With PBEsol, we obtain for LaGaSeS [Pm] a bulk modulus of 68 GPa.